Q: What does optB88-vdW//rev-vdW-DF2 give for CH₃CH₂CH₂CH* dissociation to CH₃CH₂CH₂C* + H* at the (101̄5) surface of ruthenium (remark: not checked against measurements)?
A: The reaction energy for separately adsorbed reactants and products is -0.61 eV.

Task: estimate the RPBE//rev-vdW-DF2 result for *SiCl₂I₂ → *SiCl₂I + *I on NiSi₂(111) (Si-terminated) (remark: not checked against measurements).
Answer: reaction energy for separately adsorbed reactants and products -1.07 eV

Task: estimate the r2SCAN+rVV10//rev-vdW-DF2 result for the reaction Rh(acac)2* → Rh(acac)* + acac* on Al/Rh-terminated RhAl(110) (acac: acetylacetonate) (remark: this method puts whole depositions too far uphill).
Answer: reaction energy for separately adsorbed reactants and products -0.23 eV

Task: estimate the HSE06-D3(BJ)//r2SCAN+rVV10 result for the etch step (*Si)2(*SiH)SiH + F2(g) → (*Si)(*SiH)SiHF + *SiF (F2 breaking the Si-Si back bond; biaxially strained by +2%) on Si(100)-(2×1), with one H on each dimer atom (1.23 nm² cell) (remark: not checked against measurements).
Answer: energy change on forming the product from the separated reactants -6.86 eV

Task: estimate the r2SCAN+rVV10 result for the reaction HfCl4 → HfCl3* + Cl* at a full inhibitor layer of aniline (bound by aniline → C6H6N* + H*; 4.5 per nm²), less one molecule per cell, on bare C54-TiSi2(001) (1.57 nm² cell) (remark: not checked against measurements; the inhibitors move aside, over an unknown barrier; the slab has a lower form).
Answer: reaction energy with the products still adsorbed, referenced to the separated reactants -0.66 eV

Q: What does r2SCAN+rVV10//rev-vdW-DF2 give for the reaction Ni(Me-amd)2* → Ni(CH3NC(CH3)NCH2)(Me-amd)* + H* on Ni-terminated δ-Ni2Si(100) (axes b < a < c) (Me-amd: N,N'-dimethylacetamidinate) (remark: this method puts whole depositions too far uphill)?
A: The reaction energy for separately adsorbed reactants and products is -0.01 eV.

Q: What does optB88-vdW//r2SCAN+rVV10 give for the reaction [C5H14NSi]* + HfI4 → I* + [C5H14NSi]HfI3* at a full inhibitor layer of (dimethylamino)trimethylsilane (bound by SiMe3(NMe2) → SiC5H14N* + ½ H2; 2.0 per nm²) on bare W(110) (1.48 nm² cell) (remark: not checked against measurements)?
A: The reaction energy with the products still adsorbed, referenced to the separated reactants is -0.44 eV.

Task: estimate the rev-vdW-DF2 result for the process Ti(NH)F₄(a) → Ti(HF)NF₃(a) at the N/Ti-terminated TiN(100) surface (remark: this method puts whole depositions too far uphill).
Answer: reaction energy for separately adsorbed reactants and products 1.60 eV

Task: estimate the rev-vdW-DF2 result for the reaction HCN* → CH* + N* on Si-terminated MnP-type RhSi(011) (axes b < a < c) (remark: not checked against measurements).
Answer: reaction energy for separately adsorbed reactants and products 1.34 eV

Task: estimate the r2SCAN on r2SCAN+rVV10 geometries result for the reaction Si-C + HF → Si-F + H-C of one molecule with one Si-C bond in hydrogenated amorphous silicon carbide (SiC:H) with 42% H (modelled as Si40C44H60) (at one 1.95 Å bond picked as typical, with the attacked Si bonded to 1 H and 3 C, and the leaving C to 4 Si at angles of 108°, 109° and 110° to the bond) (remark: the same calculation in r2SCAN+rVV10 missed its lab check on reaction energies; the glass is a bond-switching model).
Answer: ΔrE relative to the infinitely separated molecule and glass, negative if exoergic -0.67 eV

Q: What does rev-vdW-DF2 give for the reaction EtCpH* → (EtCp)* + H* on Co(0001) (EtCpH: 1-ethylcyclopentadiene) (remark: not checked against measurements)?
A: The reaction energy for separately adsorbed reactants and products is -0.60 eV.

Q: What does rev-vdW-DF2 give for HCOOH* dissociation to CHOH* + O* at the (111) surface of nickel (remark: not checked against measurements)?
A: The reaction energy for separately adsorbed reactants and products is 0.06 eV.